Simulation summary

Q: What does DD-PBE0 give for Se incorporated on the Cl sublattice (SeCl) (site 2 of 3) in α-TcCl3 (1 in 18)?
A: The total magnetic moment per cell is 1 μ_B and the maximum local spin moment is 1.239 μ_B.

Q: What does mBEEF give for V substituting for W in WMoSe2Te2 (P-3m1) (1 in 6) (remark: doubtful: the moment doesn't fit the electron count, so bands are partly filled on this k-mesh)?
A: The total magnetic moment per cell is 0.608 μ_B and the maximum local spin moment is 0.992 μ_B.

Task: estimate the r2SCAN result for Ge incorporated on the Cu sublattice (GeCu) in CuBS2 (I-42d, #122) (1 in 8) (remark: doubtful).
Answer: total magnetic moment per cell 0.407 μ_B and maximum local spin moment 0.102 μ_B

Task: estimate the r2SCAN+D3(BJ) result for Re incorporated on the Ga sublattice (ReGa) in beta-GaS (P63/mmc, #194) (1 in 16) (remark: doubtful: the moment doesn't fit the electron count, so bands are partly filled on this k-mesh).
Answer: total magnetic moment per cell 1.125 μ_B and maximum local spin moment 0.817 μ_B